Ti2In5 (100) in No. 127 (9.9 Å thick) was studied in GGA-PBEsol, where its density of states within about 0.2 eV of the Fermi level equals 0.972 states/eV per atom.

Within vdW-DF-C09, HfTiMoNi (110) in No. 99 (11.2 Å thick) is found to have a density of states within about 0.2 eV of the Fermi level of 1.115 states/eV per atom.